Simulation summary

Formula	Symmetry	System	Method	Remark	Result
AgPd2Sc	P4/mmm	substitutional lithium impurity at the silver site, 1/8 substitution	r2SCAN meta-GGA	-	average DOS within approximately ±0.4 eV of the Fermi level 0.442 states/eV per atom
double perovskite NbScSr2O6	P21/c	substitutional chlorine impurity at the oxygen site (site 2 of 3), 1/24 substitution	DD-RSH-CAM	doubtful: the result may have an error that comes from the set-up or the analysis	calculated largest energy gap near the Fermi level 5.017 eV
AuMgSr (010) surface	Pnma	8.9 Å thick layer	HSE06 hybrid DFT	doubtful: it includes the strain energy of another functional's geometry	surface formation energy 0.66 J/m^2
Ru2MnTa3 (110) surface	P4/mmm	4.3 Å thick layer	r2SCAN meta-GGA	-	average DOS within approximately ±0.2 eV of the Fermi level 0.688 states/eV per atom
SnTe5	-	(100) film, about 11 Å thick	DFT-LDA	-	E_vac − E_F 5.16 eV
TiZr2Hf2Se10	P3m1	neutral antisite zirconium on the hafnium sublattice (site 1 of 2), 45-atom simulation cell, with respect to the elemental phases	rVV10	-	E_form -0.11 eV
LaCaSe2 (001) surface	I41/amd	14.8 Å thick layer	HSE06 hybrid DFT	-	calculated band gap E_g 0.00 eV
Pt3Cu2	P-3m1	-	HISS	-	calculated band gap E_g 0.00 eV
Ti5Zr3N8	F222	substitutional carbon impurity at the nitrogen site (site 2 of 5), 1/16 substitution	GGA-PBEsol	-	energy of substitution 1.80 eV
La5Rh2Au	Fmmm	neutral Au-on-Rh antisite (site 1 of 2), 32-atom cell	HISS	-	average DOS within approximately ±0.4 eV of the Fermi level 0.875 states/eV per atom
Rh3Ta2 (100) surface	Fdd2	9.4 Å thick layer	GGA-PBEsol	-	E_vac − E_F 4.82 eV
Sc4SbS3	P63/mmc	neutral scandium vacancy (next to 6 S), 48-atom supercell	GGA-PBEsol	-	average DOS within approximately ±0.4 eV of the Fermi level 0.488 states/eV per atom
Cu2AgCa2 (010) surface	C2/c	11.1 Å thick layer	HISS	-	E_vac − E_F 3.12 eV
Cu9ZnGa2	P4/mmm	neutral H interstitial, 48-atom cell, from the pure elements	HSE06 hybrid DFT	doubtful: it includes the strain energy of another functional's geometry	E_form 0.60 eV
AlInMgTe4	I-4	substitutional gallium impurity at the indium site, 1/5 substitution	DFT-LDA	doubtful: it includes the strain energy of another functional's geometry	energy of substitution 0.05 eV
GaNiPtSc (10-10) surface	P63mc	10.8 Å thick layer	HISS+SOC	-	calculated band gap E_g 0.00 eV
Cu2AgNi	I4/mmm	neutral hydrogen at an interstitial site, 32-atom simulation cell, with respect to the elemental phases	HSE06 hybrid DFT	doubtful: it includes the strain energy of another functional's geometry	E_form 0.18 eV
PbAt2	P63mc	free-standing 2D crystal, number of layers: 4	r2SCAN+rVV10	-	m_e* 0.18 m_e
ZnRhIrSi (110) surface	F-43m	4.2 Å thick layer	BEEF-vdW	-	E_vac − E_F 5.09 eV
Ta2MnFe	P4/mmm	(110) surface, 8.6 Å film	rVV10	-	net magnetic moment μ 0.20 Bohr magnetons per atom
Hf7C2N5	I4/mmm	-	GGA-PBEsol	-	average DOS within approximately ±0.4 eV of the Fermi level 0.247 states/eV per atom
W2Mo3AlN6	P3m1	neutral Mo vacancy (site 3 of 3), 48-atom cell, from the pure elements	MS-B86bl	doubtful: it includes the strain energy of another functional's geometry	E_form 1.77 eV
AlSeO4F	P-1	neutral fluorine vacancy, 28-atom supercell	GGA-PBEsol	doubtful: the cell, or its vacuum, may be too small for this result	largest local spin magnetic moment μ_spin 0.264 μB
ScTe3	Cmcm	free-standing 2D crystal, number of layers: 2	DFT-LDA	-	E_vac − E_F 4.85 eV
SrBaLi2Sb2 (11-20) surface	P-3m1	4.8 Å thick layer	HISS	-	valence band maximum below the vacuum level 3.51 eV
Ta8Pt	I4/mmm	(100) surface, 19.2 Å film	r2SCAN meta-GGA	-	average nearest-neighbor distance ⟨d_NN⟩ 2.801 Å; geometric slab thickness excluding atomic radii 17.51 Å; minimum nearest-neighbour distance 2.743 Å
AlZn2SrSi (100) surface	I4mm	10.6 Å thick layer	HSE06 hybrid DFT	-	E_vac − E_F 3.53 eV
Ti2ScN2 (100) surface	Immm	9.3 Å thick layer	r2SCAN meta-GGA	-	average nearest-neighbor distance ⟨d_NN⟩ 2.061 Å; geometric slab thickness excluding atomic radii 7.713 Å; minimum nearest-neighbour distance 1.962 Å
Li2TiF6	P-31m	-	MS0	-	calculated band gap E_g 5.26 eV
orthorhombic silicon disulfide	-	substitutional carbon impurity at the sulfur site, 1/24 substitution	DFT-LDA	doubtful: it includes the strain energy of another functional's geometry	energy of substitution 5.56 eV
L21 AlMn2Ti	-	neutral antisite manganese on the titanium sublattice, 32-atom supercell	r2SCAN meta-GGA	doubtful	mean outward NN displacement Δr around the defect -0.044 Å; greatest distance moved by any host atom 0.044 Å
SnCu2Sc2 (100) surface	P4/mbm	3.5 Å thick layer	N12	-	surface formation energy 1.52 J/m^2